Computed values

formula & case & functional & highest occupied level of the slab (before the step, relative to vacuum) [eV] & lowest unoccupied level of the slab (before the step, relative to vacuum) [eV] & highest occupied level of the slab (after the step, with any gaseous product gone, relative to vacuum) [eV] & lowest unoccupied level of the slab (after the step, with any gaseous product gone, relative to vacuum) [eV] \\
\hline
α-cristobalite SiO2(101) with 4.9 single silanols per nm² & reaction O-SiH(NMe2)2* + MeOH → O-SiH(NMe2)(OMe)* + HNMe2 (co-reactant's ligand exchange; following O-H* + SiH(NMe2)3 → O-SiH(NMe2)2* + HNMe2; the grafted Si is bonded to one O of the surface), 1.63 nm² cell & r2SCAN+rVV10 & -5.45 & -1.02 & -5.67 & -1.05 \\